First-principles data

## Mg3SSeTe (space group P3m1), +1% uniaxial strain along [11-20]
r2SCAN+rVV10 results
mean electron effective mass: 0.23 m_e

## Mg₅S₄Se (space group No. 160)
DFT-PBE results
mean electron effective mass: 0.25 m_e

## LuScO3 (space group R3m)
WC results
mean electron effective mass: 0.90 m_e

## zirconium disulphide (space group No. 14), +0.8% biaxial strain in the (010) plane
DFT-PBEsol results
mean electron effective mass: 0.54 m_e

## SnSi₇C₈ (space group No. 6)
DFT-PBE results
mean electron effective mass: 0.36 m_e

## MgHgTe₂ (space group No. 186)
DFT-PBE results
remark: doubtful: the gap is so narrow that the bands may be inverted
mean electron effective mass: 0.03 m_e

## WZrLi₂O₆ (space group No. 146), -1.5% biaxial strain in the (0001) plane, other dimensions held
vdW-DF-cx results
remark: doubtful: the result may have an error that comes from the set-up or the analysis
mean electron effective mass: 1.18 m_e

## GeSi₃ (space group No. 8)
DFT (LDA) results
remark: doubtful
mean electron effective mass: 0.27 m_e

## Cd₂TeSe (space group No. 8), -3% uniaxial strain along [010]
DFT-PBE results
mean electron effective mass: 0.05 m_e

## monoclinic disodium carbonate, +2.4% biaxial strain in the (100) plane
DFT (r2SCAN) results
mean electron effective mass: 0.61 m_e

## Sn₄S₅Se₃ (space group No. 8), +3% uniaxial strain along [010]
PBE+D3(BJ) results
mean electron effective mass: 0.34 m_e

## Sn₉Si₃O₁₆ (space group No. 21), -1.5% biaxial strain in the (001) plane
DFT-PBEsol results
mean electron effective mass: 0.45 m_e